Calculated properties

At the B2GP-PLYP-D3(BJ)//ωB97X-D3(BJ) level, the gas-phase dissociative electron attachment e⁻ + Mo(iPr)Cl5 → MoCl5 + iPr⁻ (remark: not checked against measurements) shows a thermodynamic threshold energy at 0 K of 1.04 eV.
At the CCSD(T)//ωB97X-D3(BJ) level, dissociative electron ionisation of isolated Si2HCl5 (products: SiCl3, SiHCl2⁺, 2 e⁻) (parent molecule: pentachlorodisilane) (remark: not checked against measurements) shows a thermodynamic threshold energy at 0 K of 11.10 eV.
At the r2SCAN-D4//ωB97X-D3(BJ) level, the gas-phase dissociative electron attachment e⁻ + isoprene → CH3C(CH2)CHCH + H⁻ (parent molecule: 2-methyl-1,3-butadiene) (remark: not checked against measurements) shows a thermodynamic threshold energy at 0 K of 3.82 eV.
According to r2SCAN-D4//ωB97X-D3(BJ), the gas-phase dissociative electron attachment e⁻ + Ta(NEt)I3 → TaI3⁻ + NEt (remark: not checked against measurements; the double hybrid and the other functionals disagree) has a thermodynamic threshold energy at 0 K of 4.27 eV.
According to ωB97M-V//ωB97X-D3(BJ), the gas-phase dissociative ionization e⁻ + CoCp(C2H4) → CoCp + C2H4⁺ + 2 e⁻ (remark: not checked against measurements) has a thermodynamic threshold energy at 0 K of 11.93 eV.
According to ωB97M-V//ωB97X-D3(BJ), the gas-phase dissociative electron attachment e⁻ + Se(NH2)(OiPr) → Se(OiPr)⁻ + NH2 (remark: not checked against measurements) has a thermodynamic threshold energy at 0 K of 0.74 eV.
At the ωB97M-V//ωB97X-D3(BJ) level, the reaction SiHFI(g) + e⁻ → SiFI⁻(g) + H(g) (remark: not checked against measurements) shows a thermodynamic threshold energy at 0 K of 0.72 eV.
According to CCSD(T)//ωB97X-D3(BJ), the reaction YOBr(g) + e⁻ → YBr⁻(g) + O(g) (remark: not checked against measurements) has a thermodynamic threshold energy at 0 K of 5.93 eV.
According to r2SCAN-D4//ωB97X-D3(BJ), the gas-phase dissociative electron attachment e⁻ + n-C3F7 → C2F4⁻ + CF3 (parent molecule: heptafluoropropyl radical) (remark: not checked against measurements) has a thermodynamic threshold energy at 0 K of 1.67 eV.
At the PBE0-D3(BJ)//ωB97X-D3(BJ) level, the gas-phase dissociative ionization e⁻ + SiMe(OSiH3) → Si(OSiH3) + CH3⁺ + 2 e⁻ (remark: not checked against measurements) shows a thermodynamic threshold energy at 0 K of 13.06 eV.
According to ωB97M-V//ωB97X-D3(BJ), the appearance of H⁺ from gaseous Al(O)H under electron impact (co-products: AlO + 2 e⁻) (remark: not checked against measurements) has a thermodynamic threshold energy at 0 K of 16.56 eV.
According to ωB97M-V//ωB97X-D3(BJ), the reaction NH2Cl(g) + e⁻ → NH2(g) + Cl⁻(g) (remark: not checked against measurements) has a thermodynamic threshold energy at 0 K of -0.97 eV.
According to CCSD(T)//ωB97X-D3(BJ), the Mo⁺ + Cl⁻ ion-pair channel in gas-phase electron–MoCl collisions (remark: not checked against measurements) has a thermodynamic threshold energy at 0 K of 7.28 eV.
At the ωB97M-V//ωB97X-D3(BJ) level, the gas-phase negative-ion formation process AsI + e⁻ → I⁻ + As (remark: not checked against measurements) shows a thermodynamic threshold energy at 0 K of -0.93 eV.
According to B2GP-PLYP-D3(BJ)//ωB97X-D3(BJ), the reaction ZrF2Cl2(g) + e⁻ → ZrF2Cl⁻(g) + Cl(g) (remark: not checked against measurements) has a thermodynamic threshold energy at 0 K of 3.89 eV.
At the ωB97M-V//ωB97X-D3(BJ) level, the gas-phase dissociative electron attachment e⁻ + ZrCl2(NEt2) → ZrCl(NEt2)⁻ + Cl (remark: not checked against measurements) shows a thermodynamic threshold energy at 0 K of 4.58 eV.
At the r2SCAN-D4//ωB97X-D3(BJ) level, the gas-phase ion-pair formation e⁻ + FeCl2(CO)3 → FeCl(CO)3⁺ + Cl⁻ + e⁻ (remark: not checked against measurements; a ground state's spin is unsure) shows a thermodynamic threshold energy at 0 K of 6.93 eV.
At the PBE0-D3(BJ)//ωB97X-D3(BJ) level, the gas-phase dissociative electron attachment e⁻ + MoEtCl3 → MoCl3 + C2H5⁻ (remark: not checked against measurements) shows a thermodynamic threshold energy at 0 K of 2.56 eV.
According to B2GP-PLYP-D3(BJ)//ωB97X-D3(BJ), the appearance of F⁺ from gaseous GeF2(NH2) under electron impact (co-products: GeF(NH2) + 2 e⁻) (remark: not checked against measurements) has a thermodynamic threshold energy at 0 K of 20.48 eV.
According to PBE0-D3(BJ)//ωB97X-D3(BJ), the reaction AlBr3(C2H4)(g) + e⁻ → AlBr2(C2H4)⁻(g) + Br(g) (remark: not checked against measurements) has a thermodynamic threshold energy at 0 K of 1.47 eV.
At the B2GP-PLYP-D3(BJ)//ωB97X-D3(BJ) level, the gas-phase dissociative ionization e⁻ + Ru(CO)2(N2) → Ru(CO)2⁺ + N2 + 2 e⁻ (remark: not checked against measurements) shows a thermodynamic threshold energy at 0 K of 8.75 eV.
According to CCSD(T)//ωB97X-D3(BJ), the gas-phase dissociative electron attachment e⁻ + MeN=CH2 → CH2NCH2⁻ + H (parent molecule: N-methylmethanimine) (remark: not checked against measurements) has a thermodynamic threshold energy at 0 K of 3.19 eV.
At the PBE0-D3(BJ)//ωB97X-D3(BJ) level, the gas-phase dissociative electron attachment e⁻ + MgH(tBu) → MgH⁻ + tBu (remark: not checked against measurements) shows a thermodynamic threshold energy at 0 K of 1.03 eV.
At the PBE0-D3(BJ)//ωB97X-D3(BJ) level, the gas-phase dissociative electron attachment e⁻ + HNEtMe → CH3NHCHCH3⁻ + H (parent molecule: ethylmethylamine) (remark: not checked against measurements) shows a thermodynamic threshold energy at 0 K of 4.22 eV.